Computed values

Formula	Symmetry	Theory	Result
Ba2SrTeO6	R-3	r²SCAN	S11 + S12 at 0 K 5.86 1/TPa; elastic compliance S13 at 0 K -2.85 1/TPa; elastic compliance S33 at 0 K 9.07 1/TPa
wurtzite-derived Zn2PN3	-	r²SCAN	elastic compliance S11 at 0 K 3.57 1/TPa; elastic compliance S22 at 0 K 3.80 1/TPa; elastic compliance S33 at 0 K 3.18 1/TPa; elastic compliance S12 at 0 K -1.16 1/TPa; elastic compliance S13 at 0 K -0.63 1/TPa; elastic compliance S23 at 0 K -0.85 1/TPa
CdSe	R3m	r2SCAN+rVV10	S11 + S12 at 0 K 12.1 1/TPa; elastic compliance S13 at 0 K -5.75 1/TPa; elastic compliance S33 at 0 K 17.6 1/TPa
melilite-type Sr2MnGe2O7	-	r2SCAN+U	S11 + S12 at 0 K 6.56 1/TPa; elastic compliance S13 at 0 K -2.56 1/TPa; elastic compliance S33 at 0 K 9.86 1/TPa
Ba3NiO4	R-3	r2SCAN+U	S11 + S12 at 0 K 6.68 1/TPa; elastic compliance S13 at 0 K -3.26 1/TPa; elastic compliance S33 at 0 K 13.2 1/TPa
Cu4SiP8	I41/a	r²SCAN	S11 + S12 at 0 K 7.01 1/TPa; elastic compliance S13 at 0 K -2.69 1/TPa; elastic compliance S33 at 0 K 7.49 1/TPa
LaGeBO5 stillwellite	P31	r²SCAN	S11 + S12 at 0 K 4.40 1/TPa; elastic compliance S13 at 0 K -1.67 1/TPa; elastic compliance S33 at 0 K 5.07 1/TPa
SrIr2P2	P3221	r²SCAN	S11 + S12 at 0 K 4.18 1/TPa; elastic compliance S13 at 0 K -1.61 1/TPa; elastic compliance S33 at 0 K 5.22 1/TPa